Compound & Symmetry & System & Method & Result \\
\hline
Rb2SnBrCl5 & I4mm & - & HSE06 & energy of mixing from Rb2SnBr6 and Rb2SnCl6 in the Fm-3m structure 2.639 meV/atom \\
Cs$_{2}$GeSe$_{4}$ & C2/m, No. 12 & rubidium substitutional on cesium (Rb$_{\mathrm{Cs}}$) (site 2 of 2), 1 in 12 & PET-OMat-S (machine-learned potential) & substitution energy 0.17 eV \\
Ca$_{3}$Ba$_{3}$As$_{2}$P$_{4}$ & P-62m, No. 189 & gallium substitutional on arsenic (Ga$_{\mathrm{As}}$), 1 in 6 & r2SCAN & substitution energy 1.83 eV \\
paolovite (SnPd$_{2}$) & - & nickel substitutional on tin (Ni$_{\mathrm{Sn}}$), 1 in 8 & PBEsol & lattice constant a 5.601 Å; lattice constant b 4.217 Å; lattice constant c 8.129 Å; mean distance from the doped site to its 10 nearest neighbours 2.708 Å; change in volume per atom -2.625 % \\